DFT results

crystal  symmetry  theory  remark  calculated band gap in the photodiode [eV]
Sm2S3 (samarium(III) sulfide)  #62  HSE06, without spin-orbit coupling  4f levels left out  1.36
sulvanite Cu3NbSe4  P-43m  HSE06, with r2SCAN's spin-orbit correction  -  2.15
skutterudite Sn3Ir2S3  -  HSE06, with r2SCAN's spin-orbit correction  -  1.34
Ba8SrB6N12  Pm-3m  HSE06, with r2SCAN's spin-orbit correction  -  3.15